Calculated properties

When ZnLaSi (space group P6<sub>3</sub>/mmc) is calculated with hybrid DFT (HSE06), the density of states within about 0.4 eV of the Fermi energy is 0.502 states/eV per atom.
When B<sub>C</sub> (site 1 of 6) in MoTiSiC<sub>3</sub> (space group P3m1) (1 in 18) is calculated with DFT (r2SCAN), the density of states within about 0.4 eV of the Fermi energy is 0.256 states/eV per atom.
We ran DFT (r2SCAN) on TaSc<sub>4</sub>P<sub>4</sub>N (space group Immm) and found that its density of states within about 0.4 eV of the Fermi energy is 0.249 states/eV per atom.
When Vac<sub>Au</sub><sup>×</sup> in AuAgS<sub>2</sub> (space group C2/m) (36-atom cell) is calculated with DFT (PBEsol) (remark: doubtful: it relaxed to a cell whose proportions differ from the given one's by over 8%), the density of states within about 0.4 eV of the Fermi energy is 0.287 states/eV per atom.
When AlMn<sub>5</sub>Ta<sub>4</sub> (space group P4/mmm) is calculated with DFT (r2SCAN) (remark: doubtful: the cell may not be fully relaxed), the density of states within about 0.4 eV of the Fermi energy is 0.499 states/eV per atom, the spin polarization near the Fermi level is -27.12 % and the largest atomic spin magnetic moment is 2.285 μ_B.
We ran HSEsol on NbO (space group Pm-3m) and found that its density of states within about 0.4 eV of the Fermi energy is 0.264 states/eV per atom.
When Sn<sub>V</sub> in AlV<sub>4</sub>Se<sub>8</sub> (space group F-43m) (1 in 8) is calculated with vdW-DF-cx (remark: doubtful: the cells may be in different spin or electronic states, so their differences needn't come from the stated change), the density of states within about 0.4 eV of the Fermi energy is 0.451 states/eV per atom, the spin polarization near the Fermi level is 56.83 %, the total spin magnetic moment of the cell is 12.12 μ_B and the largest atomic spin magnetic moment is 1.959 μ_B.
When Al<sub>2</sub>CuO<sub>4</sub> (space group Fd-3m) is calculated with DFT (PBEsol), the density of states within about 0.4 eV of the Fermi energy is 0.488 states/eV per atom, the spin polarization near the Fermi level is -68.83 % and the largest atomic spin magnetic moment is 0.635 μ_B.
We ran DFT-LDA on Cd<sub>Ga</sub> in Al<sub>4</sub>GaAg<sub>3</sub>La<sub>2</sub> (space group P-4m2) (1 in 4) and found that its density of states within about 0.4 eV of the Fermi energy is 0.491 states/eV per atom.
We ran DFT (PBEsol) on ZrGa2-type Al<sub>2</sub>Ti and found that its density of states within about 0.4 eV of the Fermi energy is 0.489 states/eV per atom.
When In<sub>Cd</sub> (4-fold site) in Cd<sub>4</sub>NaAs<sub>3</sub> (space group R-3m) (1 in 16) is calculated with r2SCAN+D3(BJ), the density of states within about 0.4 eV of the Fermi energy is 0.104 states/eV per atom.
When Pb<sub>Zr</sub> (17-fold site) in Ga<sub>3</sub>Zr<sub>5</sub>O (space group P6<sub>3</sub>/mcm) (1 in 20) is calculated with hybrid DFT (HSE06), the density of states within about 0.4 eV of the Fermi energy is 0.445 states/eV per atom.
When Cd<sub>In</sub> (site 2 of 2) in InPd (space group P6/mmm) (1 in 18) is calculated with HSE12s, the density of states within about 0.4 eV of the Fermi energy is 0.353 states/eV per atom.
When Ge<sub>Pt</sub><sup>×</sup> (site 3 of 3) in NiPt<sub>5</sub>Ge<sub>3</sub> (space group Cm) (27-atom cell) is calculated with mBEEF, the density of states within about 0.4 eV of the Fermi energy is 0.284 states/eV per atom.
When a neutral W interstitial in TaW3S7Se (space group Cm) (24-atom cell) is calculated with HSE06+D3(BJ) (remark: doubtful: the average over energy may be far from the value at the Fermi level itself, and can even change the other way), the density of states within about 0.4 eV of the Fermi energy is 0.070 states/eV per atom.
We ran DFT (r2SCAN) on Sn<sub>2</sub>ScLa<sub>9</sub> (space group P4/mmm) and found that its density of states within about 0.4 eV of the Fermi energy is 1.280 states/eV per atom.
We ran DFT (PBEsol) on Fe<sub>Ni</sub> (site 3 of 4) in Ni<sub>4</sub>Pt<sub>3</sub> (space group R3m) (25% Fe) and found that its density of states within about 0.4 eV of the Fermi energy is 1.273 states/eV per atom, its spin polarization near the Fermi level is -45.98 %, its total spin magnetic moment of the cell is 5.571 μ_B and its largest atomic spin magnetic moment is 2.763 μ_B.
When a neutral N interstitial in TiIr2In (space group P4/mmm) (32-atom cell) is calculated with HSE03, the density of states within about 0.4 eV of the Fermi energy is 0.325 states/eV per atom.
When Si<sub>Al</sub> (next to 9 Al and 3 Cu) in Al<sub>4</sub>CuCo (space group P3m1) (1 in 16) is calculated with hybrid DFT (HSE06) (remark: doubtful: the cells may be in different spin or electronic states, so their differences needn't come from the stated change), the density of states within about 0.4 eV of the Fermi energy is 0.297 states/eV per atom, the spin polarization near the Fermi level is -8.08 %, the total spin magnetic moment of the cell is 6.108 μ_B and the largest atomic spin magnetic moment is 1.734 μ_B.
When Ta substituting for Ti in TiNb2Ru3 (space group P4/mmm) (1 in 4) is calculated with DFT (r2SCAN), the density of states within about 0.4 eV of the Fermi energy is 0.878 states/eV per atom.
We ran BEEF-vdW on Au substituting for Pd (next to 8 Ni and 4 Pd) in PtPd3Ni4 (space group C2/m) (1 in 12) and found that its density of states within about 0.4 eV of the Fermi energy is 1.463 states/eV per atom, its total spin magnetic moment of the cell is 16.2 μ_B and its largest atomic spin magnetic moment is 0.762 μ_B.
We ran hybrid DFT (HSE06) on CuSc<sub>4</sub>Te (space group P2<sub>1</sub>/m) and found that its density of states within about 0.4 eV of the Fermi energy is 0.674 states/eV per atom.
We ran HSE03 on Sc4PAsBi2 (space group P2/m) and found that its density of states within about 0.4 eV of the Fermi energy is 0.225 states/eV per atom.
When As substituting for Ni in B20 NiSi (space group P213) (1 in 16) is calculated with rVV10, the density of states within about 0.4 eV of the Fermi energy is 0.337 states/eV per atom.
When Sn substituting for Zr in Hf3ZrC2S2 (space group P3m1) (1 in 4) is calculated with DFT (PBEsol), the density of states within about 0.4 eV of the Fermi energy is 0.240 states/eV per atom.
When TiLaO<sub>3</sub> (space group R-3c) is calculated with hybrid DFT (HSE06), the density of states within about 0.4 eV of the Fermi energy is 0.354 states/eV per atom.
When Sb substituting for Sn in Ta3Sn (space group Pm-3n) (1 in 16) is calculated with hybrid DFT (HSE06), the density of states within about 0.4 eV of the Fermi energy is 0.743 states/eV per atom.
When Nb<sub>W</sub> (site 2 of 3) in MoW<sub>5</sub>V<sub>6</sub> (space group C2/m) (1 in 10) is calculated with hybrid DFT (HSE06), the density of states within about 0.4 eV of the Fermi energy is 0.800 states/eV per atom.
We ran DFT (r2SCAN) on RuFeSc<sub>10</sub> (space group P-1) and found that its density of states within about 0.4 eV of the Fermi energy is 1.066 states/eV per atom, its G<sub>VRH</sub> is 36.46 GPa, its Hill Young's modulus E<sub>H</sub> is 92.25 GPa, its energy of mixing ΔE<sub>mix</sub> (reference states: Sc<sub>5</sub>Fe and Sc<sub>5</sub>Ru, both in space group C2/m) is 2.109 meV atom⁻¹, its ν<sub>VRH</sub> is 0.265 and its speed of sound (longitudinal, polycrystalline) is 5.457 km/s.
When MoSnSe<sub>4</sub> (space group Cm) is calculated with rVV10, the density of states within about 0.4 eV of the Fermi energy is 0.541 states/eV per atom.
When NbTi<sub>2</sub>Sb (space group P4/mmm) is calculated with r2SCAN+SOC, the density of states within about 0.4 eV of the Fermi energy is 0.752 states/eV per atom.
We ran r2SCAN+SOC on Ge<sub>Ir</sub> in B2 AlIr (space group Pm-3m) (1 in 16) and found that its density of states within about 0.4 eV of the Fermi energy is 0.246 states/eV per atom.